Calculated properties

[HSE06 ΔSCF on r2SCAN geometries] monoclinic hafnium oxide (P2_1/c, no. 14), Cu_i-Sc_Hf pair, charge +2, atom: Sc with 7 O at 2.04 to 2.30 Å and 1 Cu at 2.55 Å, part of the defect (remark: such values missed their lab check, which had only other elements): Sc 2p core-level binding energy shift relative to substitutional Sc on the Hf site in charge state -1 = 0.67 eV
[PBEsol ΔSCF on r2SCAN geometries] C-type scandium oxide, Vac_O-Mg_Sc pair, charge +1, on the Sc site with 6 O at 2.08 to 2.16 Å, atom: Sc with 5 O at 1.97 to 2.10 Å, 2.3 Å from the defect (remark: such values missed their lab check, which had only other elements): Sc 2p core-level shift relative to the same site in the perfect crystal = 0.16 eV, Sc 2p core-level shift with respect to the site-averaged pristine bulk value = 0.23 eV
[r2SCAN ΔSCF] HfZrO4 (Pc), Mg on Hf's site next to Sc on Hf's site, polar orthorhombic phase, Hf and Zr in alternate (001) planes, charge -1, atom: Sc with 7 O at 2.10 to 2.37 Å, part of the defect (remark: such values missed their lab check, which had only other elements): Sc 2p core-level binding energy shift relative to substitutional Sc on the Hf site in charge state -1 = 0.04 eV, initial-state Sc 2p binding-energy shift with respect to the Sc_Hf defect with charge -1 = 0.06 eV, final-state component of the Sc 2p CLS (vs. Sc_Hf with q = -1) = -0.02 eV